compound  space group  theory  result  experiment
GeO₄Ta  Fmm2, no. 42  DFT (r2SCAN)  volume per atom 12.5 Å3/atom  -
LiMnP  P6̄2m, no. 189  DFT (r2SCAN)  crystal density 3.60 g/cm³; energy relative to competing phases 163 meV/atom; atomization energy per atom 3.34 eV atom⁻¹  LiMnP (LiMnP type, P4/nmm): density = 3.05 g/cm³ (measured density)